Simulation summary

[RPBE] N-doped Σ7 (111) twist grain boundary in fcc Cu, GB solute coverage = 0.86 atoms nm⁻² (remark: the same calculation in r2SCAN missed its lab check): segregation energy from its most stable site in bulk Cu (negative if bound) (most stable site) = -0.54 eV